DFT results

AgCu₃O₂, slab cut parallel to the (0001) plane, ~12 Å thick, indexed on the ordered crystal's axes, outermost O replaced by Se by HSEsol -> theoretical E_gap 2.14 eV
(110)-oriented zinc-blende BSb surface, 3.7 Å slab by RPBE -> VBM depth below vacuum 4.80 eV
ordered In₀.₅Ga₀.₅AlS₃ (R3, no. 146) by DFT-PBEsol -> atomic volume 18.4 A^3/atom
InAlCTe (R3m, no. 160) by DFT-PBE (remark: doubtful: it includes the strain energy of another functional's geometry) -> E_f 0.22 eV per atom
GaAl₂B₃N₆ (Cm, no. 8) by DFT-PBEsol -> cell parameter a 10.57 angstrom, length of lattice vector b 2.828 angstrom, lattice parameter c 6.834 angstrom
ZrAgGe (I4/mmm), (001) surface, 14.3 Å film by DFT-PBEsol -> γ_surf 1.68 J/m^2
(010)-oriented TiTaSi₂ surface (P-6m2, no. 187), 8.7 Å slab by vdW-DF-cx -> density of electronic states g(E) within roughly 0.2 eV on either side of the Fermi level 0.681 states/eV per atom
γ-Ba₄Ta₂O₉ (P6₃/m, no. 176), neutral Ba vacancy (site 1 of 3), 30-atom supercell, elemental reference states by DFT (LDA) (remark: doubtful: it includes the strain energy of another functional's geometry) -> formation energy 9.52 eV
Co₃NiSi₈ (Cmmm, no. 65), neutral Si vacancy (next to 2 Co and 2 Ni), 24-atom simulation cell by DFT-PBEsol -> average nearest-neighbor outward relaxation at the defect site 0.010 angstrom, largest displacement magnitude among host-lattice atoms 0.037 angstrom
ordered Ga₀.₅Al₀.₅P (P3m1, no. 156), neutral Al vacancy (site 3 of 3), 36-atom simulation cell by DFT-PBEsol (remark: doubtful) -> total spin moment per cell 0.974 μB
zinc-blende SiGe (F-43m), neutral F interstitial, 32-atom cell, Si-rich by DFT (LDA) (remark: doubtful: it includes the strain energy of another functional's geometry) -> formation energy -1.90 eV
AgInTeSe (Pmm2, no. 25) by DFT (r2SCAN) -> theoretical E_gap 0.00 eV
(100)-oriented ordered Ga₀.₈Al₀.₂P₀.₂As₀.₈ surface (I-4m2, no. 119), 4.0 Å slab by hybrid DFT (HSE06) -> theoretical smallest direct gap 2.348 eV
GaAlSe3 (Cc) by DFT-PBE -> E_f -0.71 eV per atom
B2 NiAl (Pm-3m), (110) surface, 8.2 Å film by DFT-PBE -> density of electronic states g(E) within roughly 0.2 eV on either side of the Fermi level 0.509 states/eV per atom
Pt3Al (I4/mcm), (101) surface, 6.7 Å film by DFT-PBEsol -> density of electronic states g(E) within roughly 0.2 eV on either side of the Fermi level 0.761 states/eV per atom